Simulation summary

r2SCAN run on CaNbRh2 (space group P4/mmm) finished: mean density of states in a window of roughly ±0.2 eV centred on EF = 0.731 states/eV per atom, mean Fermi velocity ⟨vF⟩ = 2.917 10⁵ m/s
mTASK run on half-Heusler LiZnAs (space group F-43m), (110) surface, 16.6 Å film finished: valence band maximum below the vacuum level = 3.96 eV
r2SCAN run on RbAuC2 (space group P4/mmm), (110) surface, 15.8 Å film finished: surface energy σ = 0.16 J m⁻²
TASK run on Mg3In2O6 (space group R3m), lead substituting for indium (PbIn) (5-fold site), substituted fraction x = 1/6 (remark: doubtful: the cells may differ in a second way, such as a distortion that only some of them made, so their differences needn't come from the stated change) finished: net spin magnetization integrated over the cell = 0.948 μB, largest on-site spin moment = 0.194 μB
GAM run on NaPSe3(010) surface (space group C2/m), t_film = 7.7 Å finished: valence band maximum below the vacuum level = 4.35 eV
HSE12s run on Co3Ni (space group Pmmn), (100) surface, 7.9 Å film (remark: doubtful: the cells may be in different spin or electronic states, so their differences needn't come from the stated change) finished: magnetization M = 1.80 μB/atom
HSE06 run on ordered Sc0.25Al0.75N (space group Amm2), neutral aluminum vacancy (VAl) (site 1 of 2), 64-site supercell finished: calculated max. energy gap near EF = 1.567 eV, calculated energy gap between occupied and unoccupied states = 1.501 eV, net spin magnetization integrated over the cell = 3 μB, largest on-site spin moment = 0.662 μB
PET-OMat-S (machine-learned potential) run on PdNi3B2 (space group Fmm2) finished: E_f = -0.17 eV per atom